Computed values

YAgSn (P6_3mc, hexagonal) (structure optimized with r2SCAN) was studied in r2SCAN + Boltzmann transport with a constant mean free path (remark: this method missed its lab check; the mean Hall coefficient's sign depends on the scattering that is assumed; the bands' parts of the mean Hall coefficient nearly cancel, so unequal scattering could change even its sign; so anisotropic that a polycrystal's value can lie far from the mean), where its ordinary low-field Hall coefficient RH for B ∥ a at 295 K (negative for electrons) equals -35.2 ×10⁻¹⁰ m³/C, its RH (ordinary, B → 0, B ∥ c, T = 295 K, negative if electron-like) equals 8.49 ×10⁻¹⁰ m³/C and its ordinary ⟨RH⟩ (295 K, B → 0, orientation average) equals -20.6 ×10⁻¹⁰ m³/C.
BaCd2 (Imma, orthorhombic) (r2SCAN-relaxed structure, a < b < c) was studied in HSE06 + Boltzmann transport with a constant relaxation time (remark: the same calculation in r2SCAN missed its lab check on Hall coefficients for a constant mean free path; the mean Hall coefficient's sign depends on the scattering that is assumed), where its ordinary low-field Hall coefficient RH for B ∥ a at 295 K (negative for electrons) equals -3.62 ×10⁻¹⁰ m³/C, its ordinary low-field Hall coefficient RH for B ∥ b at 295 K (negative for electrons) equals 13.8 ×10⁻¹⁰ m³/C, its RH (ordinary, B → 0, B ∥ c, T = 295 K, negative if electron-like) equals 2.12 ×10⁻¹⁰ m³/C and its ordinary ⟨RH⟩ (295 K, B → 0, orientation average) equals 4.08 ×10⁻¹⁰ m³/C.
Within HSE06 + Boltzmann transport with a constant mean free path, Ni2SbTe2 (P63/mmc) (r2SCAN structure) (remark: the same calculation in r2SCAN missed its lab check; without dispersion, so weakly bound layers or chains may lie too far apart; a component's sign depends on the scattering that is assumed; so anisotropic that a polycrystal's value can lie far from the mean) is found to have an ordinary low-field Hall coefficient RH for B ∥ a at 295 K (negative for electrons) of 5.78 ×10⁻¹⁰ m³/C, a RH (ordinary, B → 0, B ∥ c, T = 295 K, negative if electron-like) of 7.08 ×10⁻¹⁰ m³/C and an ordinary ⟨RH⟩ (295 K, B → 0, orientation average) of 6.21 ×10⁻¹⁰ m³/C.
Within r2SCAN + Boltzmann transport with a constant relaxation time, HfRh (Pm-3m, cubic) (structure optimized with r2SCAN) (remark: this method missed its lab check on Hall coefficients for a constant mean free path; the lattice has imaginary phonons at 295 K in one or more functionals) is found to have an ordinary RH at 295 K (low-field limit, negative if electron-like) of -0.654 ×10⁻¹⁰ m³/C.